Simulation summary

DFT-r2SCAN run on amorphous In-Ga-Zn oxide (In:Ga:Zn = 1:2:1), H atom (of a hydroxyl; nearest O at 0.976 and 2.12 Å; its O has Ga at 1.89 Å (which has 5 O), Zn at 2.00 Å (4 O)) at interstitial H (charge +1; as a hydroxyl; nearest metals Ga at 2.4 Å, Zn at 2.6 Å, Ga at 2.7 Å, Ga at 3.3 Å and In at 3.4 Å) (remark: such values missed their lab check, which had only other elements; a learned potential made the glass) finished: electric quadrupole coupling constant C_Q of the ²H nucleus = 0.263 MHz, quadrupole asymmetry parameter η = 0.04
HSE06 on r²SCAN geometries run on amorphous Ga-Zn oxide (Ga:Zn = 1:5), O atom (bonded to 4 Zn; 2.83 Å from the defect) at interstitial H (charge -1; as H on metal; nearest metals Zn at 1.6 Å, Zn at 1.8 Å, Zn at 3.0 Å, Zn at 3.0 Å and Zn at 3.2 Å) (remark: such values missed their lab check; a learned potential made the glass; usually not the lowest form at this charge) finished: C_Q(¹⁷O) = -2.12 MHz
DFT-r2SCAN run on amorphous InGaZnO_x (In/Ga/Zn molar ratio 5/1/6), O atom (bonded to 3 In and 1 Zn; to 4 In and 1 Zn without the defect; 2.77 Å from the defect) at an O vacancy holding one H (charge -1; as H on metal; the missing O was bonded to 4 In; nearest metals In at 1.5 Å, In at 2.1 Å, In at 2.2 Å, In at 2.5 Å and Zn at 3.7 Å) (remark: not checked against measurements; a learned potential made the glass; it may ionize in a larger cell; metals trap two of the electrons, and in HSE06 such forms are almost never as stable as charge +1; without the cell's charged background, about 0.2 eV higher per unit of positive charge; with the core hole its sign may differ) finished: initial-state contribution to the O 1s binding energy shift from the average over O atoms in the defect-free film = -0.24 eV, initial-state oxygen 1s core-electron binding energy minus that of the same atom without the defect = -0.28 eV
r²SCAN-D4//ωB97X-D3(BJ) run on gaseous Ni(CO)3(PMe3), name: tricarbonyl(trimethylphosphine)nickel (remark: not checked against measurements; the ion is at best metastable) finished: VDE of the anionic complex of weakly interacting fragments = 1.64 eV
r²SCAN on HSE06 geometries run on hafnon (hafnium orthosilicate), complex formed by nitrogen incorporated on the oxygen sublattice and phosphorus incorporated on the silicon sublattice (N_O–P_Si), charge +1, spin 1/2, about Cs symmetry, nucleus: Hf with 7 O at 2.11 to 2.42 Å and 1 N at 2.32 Å, 2.32 Å from the atom with the most spin finished: Voronoi spin population of the atom = -0.011 electrons
r²SCAN+rVV10//rev-vdW-DF2 run on reaction HfI4* + SiCl3* → HfI3* + SiCl3I* on Si-terminated HfSi(210) (axes b < c < a) (remark: this method puts whole depositions too far uphill; an adsorbate has partly split) finished: reaction energy at infinite separation of the adsorbed species = 1.00 eV
G0W0@ωB97X-D3(BJ)//ωB97X-D3(BJ) run on gaseous GaF3(OMe2), name: (dimethyl ether)trifluorogallium (remark: not checked against measurements) finished: binding energy of occupied level 14 counted down from the HOMO, degenerate levels counted once = 35.1 eV, binding energy of occupied level 15 counted down from the HOMO, degenerate levels counted once = 35.3 eV
HSE06 (relaxed in HSE06) run on H interstitial in amorphous In-Sn-Zn-O (In:Sn:Zn = 1:1:1), average over sites (remark: a learned potential made the glass; not checked against measurements) finished: lowest single-hop oxygen-to-oxygen proton migration barrier, charge +1 = 0.70 eV
DFT-r2SCAN run on titanium diboride in P6/mmm, Os impurity, chemical-potential range limited by precipitation of the pure elements or by vacancies forming spontaneously, without other compounds as competing phases (remark: this method missed its lab check; may not be converged with the cell's size; this route is in doubt) finished: equilibrium activation energy for diffusion by the Ti vacancy mechanism, relative to its most stable site (Ti-rich limit) = 10.15 eV, activation energy for Ti-vacancy-mediated diffusion at equilibrium under B-rich conditions, referenced to the most stable site = 6.79 eV
rev-vdW-DF2 run on SiH2CH3 adsorbed at 3.4 acac nm⁻² precoverage on the Si-terminated CoSi2(111) surface, 1.49 nm² cell, acac: acetylacetonate (remark: the surface itself rearranges; the layer has a lower arrangement that the search missed) finished: shortest silicon-silicon bond from adsorbate to surface = 2.31 Å, longest C-H bond length in the adsorbate = 1.10 Å, d_C–Si of the adsorbed species = 1.88 Å, longest Si-H bond length in the adsorbate = 1.49 Å
DFT-HSE06 run on an O vacancy with added 2 H near the interface of amorphous ZrO2 on amorphous SiO2, 1.2 Å into the amorphous ZrO2 from interface 1 (remark: one site in one model; the passivant doesn't stay bonded at the defect; this method missed its lab check) finished: isotropic hyperfine coupling constant A_iso of the 91Zr nucleus with the most spin density, charge state +3 = -157.9 MHz
DD-PBE0 on HSE06 geometries run on wurtzite aluminum nitride in P6_3mc, complex formed by lithium incorporated on the aluminum sublattice and titanium incorporated on the aluminum sublattice (Li_Al–Ti_Al), charge -2, spin 1/2, about Cs symmetry, nucleus: Al with 4 N at 1.85 to 1.90 Å, 3.21 Å from the atom with the most spin, mean of 2 alike finished: ²⁷Al C_Q = -2.97 MHz, Voronoi spin population of the atom = 0.004 electrons
LAK on r²SCAN geometries run on amorphous In-Ga-Zn oxide (In:Ga:Zn = 1:4:1), O atom (bonded to 1 In, 1 Ga and 1 Zn at 1.81 to 2.08 Å), defect-free, quenched sample 4 (remark: such values missed their lab check; a learned potential made the glass) finished: C_Q(¹⁷O) = 4.85 MHz
r²SCAN ΔSCF run on B3 aluminum arsenide, complex formed by silicon incorporated on the aluminum sublattice and a vacant arsenic site (Si_Al–Va_As), charge 0, atom: Si with 3 As at 2.46 Å, part of the defect (remark: such values missed their lab check; one k-point can split like atoms by about 0.3 eV; the frozen core may make Si's shifts 10 to 20% too large; less sure, as charge may have moved towards the hole) finished: Si 2p XPS chemical shift vs. Si on the Al site (q = +1) = -1.65 eV, final-state screening term in ΔE_B(Si 2p) relative to Si_Al(q = +1) = 0.06 eV
r²SCAN + Landauer transport run on substitutional W on the Ru site of the Σ9(221)[1-10] symmetric tilt grain boundary in CsCl-type RuAl, number of solute atoms per unit GB area = 3.75 nm⁻² (remark: this method missed its lab check on pure metals' clean boundaries; may not be converged) finished: segregation-induced change in GB specific resistance = 0.856 fΩ m², area-specific resistance = 1.71 fΩ m², mean electron reflectivity = 70.2 %, Landauer conductance per unit area = 0.4114 ×10¹⁵ S/m²
DFT-HSE06 run on zincblende indium(III) phosphide in F-43m, complex formed by a phosphorus-on-indium antisite defect and a vacant indium site (P_In–Va_In), charge 0, spin 1/2, about Cs symmetry, nucleus: P with 3 In at 2.51 to 2.53 Å, 3.92 Å from the atom with the most spin, mean of 2 alike (remark: a lower, rearranged state exists; the isotropic part lacks core polarization) finished: ³¹P Fermi contact hyperfine constant = 78.1 MHz, ³¹P anisotropic hyperfine coupling constant b (A∥ = a + 2b) = 6.29 MHz
DFT-r2SCAN run on zirconium diboride in P6/mmm, sodium diffusing interstitially (remark: not checked against measurements; may not be converged with the cell's size) finished: solution energy at the highest saddle point, relative to bulk Na = 12.28 eV
RPBE on r²SCAN geometries run on Sn at an Pd site in a-Pd80Si20, average over sites (remark: the same calculation in r2SCAN missed its lab check; a learned potential made the glass; some hops differ from the host atom's; sites were chosen for an easy hop of the host's atom) finished: vacancy-assisted diffusion activation energy measured from the Pd self-diffusion value (difference of migration barriers, less the binding to the vacancy) = -0.45 eV
r²SCAN+rVV10 run on RuO4/hydroxylated wz-ZnO(0001) with a bridging OH coverage of 5.6 nm⁻², molecularly adsorbed at 0.92 per nm² (remark: the gap nearly closes, so it's sensitive to the cell and method; the slab has an unscreened polarization field; a bond of the surface opens) finished: slab deformation energy = 0.46 eV, adsorbate strain energy (distortion/interaction analysis) = 0.27 eV, interaction energy (E_int) of the distorted fragments, adsorbate and surface = -1.92 eV, nonlocal correlation contribution to the adsorption energy (dispersion) = -0.35 eV, ΔZPE_ads = -0.02 eV, highest adsorbate harmonic frequency = 937 cm⁻¹
r²SCAN+rVV10 run on GaAs (110) surface, otherwise clean, reaction CH3* + H* → CH4(g) (recombinative desorption) at two bonded surface atoms (Ga-CH3 and N-H), 1.35 nm² surface cell finished: QTAIM (Bader) charge of the reacting N atom at the transition state = -1.52 e, QTAIM (Bader) charge of the reacting Ga atom at the transition state = 1.06 e, QTAIM (Bader) charge of the reacting H atom at the transition state = 0.36 e, QTAIM (Bader) charge of the reacting C atom at the transition state = -0.44 e
rev-vdW-DF2 run on reaction Cu(CH3)* → Cu* + CH3* on Al/Cu-terminated θ-CuAl2(101) (remark: this method puts whole depositions too far uphill) finished: reaction energy at infinite separation of the adsorbed species = -0.26 eV
PBEsol ΔSCF on r²SCAN+rVV10 geometries run on bare NiSi (010) substrate (Pnma axes, b < a, c), O atom (bonded to C; one of 5 alike) of intact adsorbed Cr(CO)6, θ = 0.89 nm⁻² (remark: its lab check passed, but had no case like this; the thin slab distorts; the surface is metastable, as it has a lower form; at best metastable, as a reacted form is lower) finished: O 1s core-level binding energy relative to E_F (calibrated against one experimental peak) = 532.80 eV
r²SCAN ΔSCF on r²SCAN+rVV10 geometries run on clean β-Si3N4(10-10) slab, S atom (bonded to 2 H, and to Si of the surface) of intact adsorbed H2S, θ = 0.76 nm⁻² (remark: its lab check passed, but had no case like this; less sure, as electrons probably drifted into a level that the hole pulls down) finished: binding energy E_b of the sulfur 2p3/2 level with respect to the vacuum level of the surface without adsorbates (calibrated to one measured line) = 172.05 eV
rev-vdW-DF2//r²SCAN+rVV10 run on pristine monoclinic HfO2(-111), etch step *HfCl + HCl(g) → *HfCl-Cl + H (on 1 O), where Cl is shared with Hf (HCl splitting its H-Cl bond; once the site has reacted with 1 HCl), 1.31 nm² surface cell (remark: not checked against measurements; a higher saddle may lie on the way; a lower path may exist; other bonds change too; the product isn't quite the equation's; the saddle covers only a later part of the step; the saddle covers only part of the step) finished: backward reaction barrier = 0.28 eV